clean c-TaN(100) with a distorted structure, surface Ta atom (bonded to 5 N, and to C of the adsorbate; 0.7 Å below the adsorbate-free surface's top heavy atom) beside intact adsorbed SiMe3(NHSiMe3), areal coverage of 0.65 per square nanometer by RPBE ΔSCF on r2SCAN+rVV10 geometries (remark: its lab check passed, but had no case like this; the thin slab distorts; the surface is metastable, as it has a lower form; the slab is probably too thin, so it may be 0.4 eV off; its calibration, in a metal, may not carry over; at best metastable, as a reacted form is lower) => Ta 4f7/2 core-electron binding energy (CEBE) from E_F on a scale anchored to one measured line 23.78 eV